{"compound": "Si-doped Σ3 (112)[11̄0] symmetric tilt grain boundary of fcc Rh", "system": "solute on the Rh site 3.6 Å away from the interface plane, boundary area of 0.71 nm² per solute atom", "method": "r2SCAN", "remark": "this method missed its lab check", "segregation energy relative to a substitutional site in bulk Rh (negative = favorable segregation) [eV]": -0.03}